When MgCdZn2Te4 (space group Cm, No. 8) is calculated with r²SCAN+rVV10, the formation energy is -0.63 eV/atom.